First-principles data

Compound & Space group & Case & Theory & Vacuum work function [eV] \\
\hline
Rh4NiIn5 & P4/mmm & (101) surface, 9.2 Å film & r2SCAN & 3.9 \\